Computed values

Calculations on GaSb (F-43m) with Si on 1.56% of the Sb sites (2.7×10²⁰ cm⁻³) (periodic array of neutral dopants, at the undoped r2SCAN+rVV10 lattice, no spin-orbit coupling) with LAK on r2SCAN geometries (remark: not checked against measurements) yield a Fermi level position below the valence band maximum of 0.162 eV and a Fermi level position below the conduction band minimum of 0.918 eV.
Calculations on an ordered monolayer of the carboxylic acid C19H38O2 (R-COOH → RCOO* + ½ H2, R = octadecyl) on bare CoSi2(111), ending in a Si-Co-Si trilayer with r2SCAN+rVV10 on rev-vdW-DF2 geometries (remark: this kind of calculation missed its lab check) yield a surface density that minimises the energy per adsorbed molecule (3.28, 4.1 and 5.47 compared) of 4.10 molecules/nm².